{"compound": "monoclinic HfO2", "space_group": "P21/c", "system": "Nb on Hf's site next to interstitial F, charge -1, spin 1/2, about C1 symmetry, nucleus: Hf with 7 O at 2.05 to 2.26 Å, 3.42 Å from the atom with the most spin", "method": "PBEsol on HSE06 geometries", "remark": "hardly checked against measurements for such a metal; the isotropic part lacks core polarization", "¹⁷⁷Hf isotropic hyperfine parameter a_iso [MHz]": 9.26, "axial part (A∥ − A_iso)/2 of the ¹⁷⁷Hf hyperfine tensor [MHz]": 0.78}